First-principles data

We ran r2SCAN meta-GGA on tetragonal Ca₂OP₂Sr₂ [I4/mmm] and found that its ΔEf is -1.71 eV per atom.
We ran r2SCAN meta-GGA on Ti5RhSb2 [I4/mcm] and found that its ΔEf is -0.58 eV per atom.
When orthorhombic BaO₃Zn₂ [Immm] (NM calculation) is calculated with r2SCAN meta-GGA, the ΔEf is -2.03 eV per atom.
We ran r2SCAN meta-GGA on orthorhombic MoNbO₄ [Cmmm] and found that its ΔEf is -2.42 eV per atom.
We ran r2SCAN meta-GGA on cubic ordered CoGa₀.₅Al₀.₅ [Fm3̄m] and found that its ΔEf is -0.36 eV per atom.
When tetragonal LaNNiP [P4/nmm] is calculated with r2SCAN meta-GGA, the ΔEf is -1.30 eV per atom.
When hexagonal OPb₃Zr₅ [P6₃/mcm] is calculated with r2SCAN meta-GGA, the ΔEf is -0.90 eV per atom.
When rhombohedral MgNi₄O₈ [R3̄m] is calculated with r2SCAN+U, the ΔEf is -1.19 eV per atom.